B diffusion along the Σ11 (332)[1-10] symmetric tilt grain boundary in bcc W by r²SCAN (remark: this method missed its lab check) => segregation energy from its most stable site in bulk W (negative if bound) -2.97 eV